r²SCAN predicts that rhombohedral Mo6HgSe6S2 (space group #148) has an average volume per atom of 21.0 Å³ per atom.
r2SCAN+rVV10 predicts that trigonal Zr2CO2 (space group #164) has an average volume per atom of 11.9 Å³ per atom.
HSEsol predicts that tetragonal Sr2CsBr5 (space group #140) has a net magnetization of 0.00 μB per atom.
r2SCAN+U predicts that CrVO4 (space group I41md) has a density of 4.72 g/cm³.
r2SCAN+rVV10 predicts that In(OH)3·H2O (space group Pc) has a density of 3.95 g/cm³, a formation energy ΔEcp relative to the most competing phases of 26 meV per atom and a cohesive energy per atom of 3.85 eV per atom.
r²SCAN gives hexagonal cesium tetrafluoroaluminate (space group #189) a density of 4.07 g/cm³, a formation energy ΔEcp relative to the most competing phases of -15 meV per atom and a cohesive energy per atom of 4.95 eV per atom.
r2SCAN+rVV10 gives rhombohedral TmTlTe2 (space group #166) a bulk modulus K of 37 GPa.
HSE06+D3 gives rhombohedral Bi2CaSe2S2 (space group #166) a net magnetization of 0.00 μB per atom.
r2SCAN+rVV10 gives tetragonal BaCs2Cl4 (space group #122) an E_form of -2.60 eV per atom.
r²SCAN predicts that monoclinic Ta3B8 (space group #12) has a shear modulus μ of 245 GPa and an E of 568 GPa.
r2SCAN+rVV10 predicts that Si2O3(OH)2 (space group C2) has an E_form of -2.36 eV per atom. As measured, Si2O3(OH)2 (phase not stated) has a formation enthalpy of -499.2 kcal/mol (298 K).
GGA-PBE gives tetragonal Fe3LiAs2 (space group #99) an E_form of -0.23 eV per atom.